First-principles data

Q: What does CHGNet 0.3.0 (machine-learned potential) give for Sr2ZrTiO6 (Fm-3m, cubic)?
A: The volume is 13 Å³ per atom.